{"formula": "moschelite (mercurous iodide)", "case": "+0.75% strain applied along the [100] axis", "xc": "r²SCAN+D3(BJ)", "energy relative to the unstrained cell [meV/atom]": 0.010, "uniaxial stress, positive in tension [GPa]": 0.014}
{"formula": "ordered Ta0.2Nb0.8N", "sg": "P-6m2, hexagonal", "case": "ε_biax = +1.5% in the (0001) plane", "xc": "PET-OMat-S (machine-learned potential)", "energy relative to the unstrained cell [meV/atom]": 10.65, "mean in-plane stress, positive in tension [GPa]": 9.980}
{"formula": "ZnTe", "sg": "F-43m", "case": "+1.6% uniaxial strain along [001]", "xc": "bond-order (force field)", "energy relative to the unstrained cell [meV/atom]": 0.911, "uniaxial stress, positive in tension [GPa]": 0.676}
{"formula": "intermetallic FePtPdNi", "sg": "Pmmm, orthorhombic", "case": "+2% [001] uniaxial strain, lateral dimensions fixed", "xc": "PET-OMat-S (machine-learned potential)", "energy relative to the unstrained cell [meV/atom]": 4.151, "uniaxial stress, positive in tension [GPa]": 4.827}
{"formula": "TlInSeTe", "sg": "Ima2, orthorhombic", "case": "ε_biax = -1% in the (010) plane", "xc": "PET-OMAD-S (machine-learned potential)", "energy relative to the unstrained cell [meV/atom]": 0.990, "mean in-plane stress, positive in tension [GPa]": -0.559}
{"formula": "Zn5SSe3Te", "sg": "Imm2, orthorhombic", "case": "ε_biax = -1.6% in the (001) plane", "xc": "DFT-PBE", "energy relative to the unstrained cell [meV/atom]": 2.922, "mean in-plane stress, positive in tension [GPa]": -1.242}
{"formula": "GeSi2O6", "sg": "C222, orthorhombic", "case": "+1.5% [010] uniaxial strain, lateral dimensions fixed", "xc": "rigid-ion Morse (force field)", "energy relative to the unstrained cell [meV/atom]": 1.873, "uniaxial stress, positive in tension [GPa]": 2.687}
{"formula": "CuBiOTe", "sg": "P4/nmm, tetragonal", "case": "+1% biaxial (001) strain at constant perpendicular cell length", "xc": "DFT-r2SCAN", "energy relative to the unstrained cell [meV/atom]": 2.028, "mean in-plane stress, positive in tension [GPa]": 1.770}